Calculated properties

GGA-PBEsol gives orthorhombic Cu$_4$In$_3$Bi (Pmm2, #25) a DOS near E$_F$ (about ±0.4 eV) of 0.379 states/eV per atom and a largest normal-mode wavenumber at the simulation cell's Brillouin-zone center of 235.6 1/cm.
HSE06 hybrid DFT predicts that a substitutional Al impurity at the Ge site (Al$_{Ge}$) (site 2 of 2) in trigonal Y$_2$Ge (P31m, #157) (substitution level 1/9) has a DOS near E$_F$ (about ±0.4 eV) of 0.883 states/eV per atom.
r2SCAN+D3(BJ)-ATM gives tetragonal SrMg$_2$Rh$_2$ (I4/mmm, #139) a DOS near E$_F$ (about ±0.4 eV) of 0.466 states/eV per atom.
HSE06 hybrid DFT predicts that a substitutional As impurity at the Ge site (As$_{Ge}$) (6-fold site) in monoclinic CuMn$_2$Ge$_2$ (P2/c, #13) (substitution level 1/12) has a DOS near E$_F$ (about ±0.4 eV) of 0.295 states/eV per atom, a spin polarisation near the Fermi level of 2.25 %, a total spin magnetic moment of the cell of 33.33 μ_B and a largest atomic spin magnetic moment of 3.382 μ_B.
DFT-LDA predicts that B substituting for Si (site 6 of 6) in Si2CGe (Pmm2) (1 in 24) has a DOS near E$_F$ (about ±0.4 eV) of 0.132 states/eV per atom.
HISS predicts that monoclinic Cu$_3$Au$_2$Sn (C2, #5) has a DOS near E$_F$ (about ±0.4 eV) of 0.211 states/eV per atom.
r2SCAN meta-GGA gives a substitutional Cd impurity at the Ga site (Cd$_{Ga}$) in tetragonal Y$_2$Zn$_4$GaAl$_3$ (P$\bar{4}$m2, #115) (substitution level 1/4) a DOS near E$_F$ (about ±0.4 eV) of 0.251 states/eV per atom.
r2SCAN meta-GGA predicts that a substitutional Cu impurity at the Ir site (Cu$_{Ir}$) in NiAs-type IrSb (substitution level 1/24) has a DOS near E$_F$ (about ±0.4 eV) of 0.446 states/eV per atom.
rVV10 predicts that ZrTiSe4 (P2/m) has a DOS near E$_F$ (about ±0.4 eV) of 0.303 states/eV per atom.
r2SCAN meta-GGA predicts that a neutral Y vacancy in MgY2AlN (P4/mmm) (30-atom cell) has a DOS near E$_F$ (about ±0.4 eV) of 0.389 states/eV per atom.
GGA-PBEsol gives neutral interstitial N (N$_{i}$) in hexagonal Hf$_4$GeC$_2$Bi (P$\bar{6}$m2, #187) (periodic cell with 32 atoms) a DOS near E$_F$ (about ±0.4 eV) of 0.353 states/eV per atom.
r2SCAN+SOC predicts that a substitutional Ba impurity at the Sr site (Ba$_{Sr}$) in tetragonal SrRu$_2$BGe$_2$ (P4/mmm, #123) (substitution level 1/4) has a DOS near E$_F$ (about ±0.4 eV) of 0.380 states/eV per atom.
HSE12s predicts that N substituting for S (6-fold site) in Nb3S4 (P63/m) (1 in 16) has a DOS near E$_F$ (about ±0.4 eV) of 0.322 states/eV per atom.
optPBE-vdW predicts that orthorhombic RuIrCu$_2$Al$_8$ (C222, #21) has a DOS near E$_F$ (about ±0.4 eV) of 0.387 states/eV per atom.
GGA-PBEsol predicts that a neutral vacancy on the Nb sublattice (V$_{Nb}$) (14-fold site) in trigonal Ti$_4$Nb$_3$Pt$_2$ (P$\bar{3}$m1, #164) (periodic cell with 36 atoms) has a DOS near E$_F$ (about ±0.4 eV) of 0.812 states/eV per atom.
DFT-LDA predicts that tetragonal MoCo$_3$Al$_2$ (P4/mmm, #123) has a DOS near E$_F$ (about ±0.4 eV) of 0.564 states/eV per atom.
GGA-PBEsol predicts that P substituting for B in AlB2-type ScB2 (P6/mmm) (1 in 16) has a DOS near E$_F$ (about ±0.4 eV) of 0.282 states/eV per atom.
GGA-PBEsol gives a neutral Ga-on-Mn antisite in MnRh4CuGa2 (P4/mmm) (32-atom cell) (remark: not the ground state) a DOS near E$_F$ (about ±0.4 eV) of 0.652 states/eV per atom, a spin polarisation near the Fermi level of 24.42 %, a total spin magnetic moment of the cell of 11.18 μ_B and a largest atomic spin magnetic moment of 3.418 μ_B.
r2SCAN meta-GGA gives tetragonal Rh$_3$CoGa$_4$ (P4/mmm, #123) a DOS near E$_F$ (about ±0.4 eV) of 0.300 states/eV per atom, a spin polarisation near the Fermi level of 20.67 % and a largest atomic spin magnetic moment of 1.103 μ_B.
GGA-PBEsol predicts that rhombohedral YScCS (R3m, #160) has a DOS near E$_F$ (about ±0.4 eV) of 0.134 states/eV per atom.
HSE06 hybrid DFT gives CdSb2 (P-3m1) a DOS near E$_F$ (about ±0.4 eV) of 0.376 states/eV per atom.
N12 gives a neutral In-on-Sn antisite (In$_{Sn}$) in cubic Sr$_2$InSn (Fm$\bar{3}$m, #225) (periodic cell with 32 atoms) a DOS near E$_F$ (about ±0.4 eV) of 0.580 states/eV per atom.
GGA-PBEsol predicts that a substitutional Sb impurity at the Te site (Sb$_{Te}$) in tetragonal NpAsTe (P4/nmm, #129) (Sb doping level: 12.5%) has a DOS near E$_F$ (about ±0.4 eV) of 2.230 states/eV per atom, a spin polarisation near the Fermi level of 88.48 %, a total spin magnetic moment of the cell of 28.08 μ_B and a largest atomic spin magnetic moment of 3.393 μ_B.
r2SCAN+SOC predicts that W substituting for Pt (site 1 of 2) in Pt3Al (I4/mcm) (16.7% W) has a DOS near E$_F$ (about ±0.4 eV) of 0.766 states/eV per atom.
DFT-LDA predicts that a substitutional Ga impurity at the Pt site (Ga$_{Pt}$) (next to 3 Se and 3 Te) in trigonal Pt$_5$Se$_6$Te$_4$ (P$\bar{3}$m1, #164) (substitution level 1/20) has a DOS near E$_F$ (about ±0.4 eV) of 0.340 states/eV per atom.
GGA-PBEsol gives monoclinic Co$_3$Ag$_2$Cu$_3$ (Cm, #8) a DOS near E$_F$ (about ±0.4 eV) of 1.059 states/eV per atom, a spin polarisation near the Fermi level of -68.28 % and a largest atomic spin magnetic moment of 1.668 μ_B.
HSE06 hybrid DFT predicts that Si substituting for Cu in infinite-layer SrCuO2 (P4/mmm) (12.5% Si) (remark: doubtful: the cell isn't fully relaxed) has a DOS near E$_F$ (about ±0.4 eV) of 0.161 states/eV per atom.
SG4 predicts that a substitutional Sb impurity at the Ti site (Sb$_{Ti}$) in hexagonal TiMoSSe$_3$ (P$\bar{6}$m2, #187) (substitution level 1/6) has a DOS near E$_F$ (about ±0.4 eV) of 0.316 states/eV per atom.
vdW-DF3-opt1 gives LaRh2Cu4 (I4/mmm) a DOS near E$_F$ (about ±0.4 eV) of 0.753 states/eV per atom.
r2SCAN meta-GGA gives cubic MgHfCuZn (F$\bar{4}$3m, #216) (remark: doubtful) a DOS near E$_F$ (about ±0.4 eV) of 0.357 states/eV per atom.
GGA-PBEsol predicts that NiAs-type NiTe (P63/mmc) has a DOS near E$_F$ (about ±0.4 eV) of 0.624 states/eV per atom, a G$_{Hill}$ of 37.28 GPa, a polycrystalline Young's modulus (Hill) of 101.3 GPa, an elastic modulus C$_{11}$ of 179.6 GPa, an elastic modulus C$_{12}$ of 102.4 GPa and an elastic modulus C$_{13}$ of 82.80 GPa.
HSE06 hybrid DFT predicts that Ti3HfCN3 (Amm2) has a DOS near E$_F$ (about ±0.4 eV) of 0.288 states/eV per atom.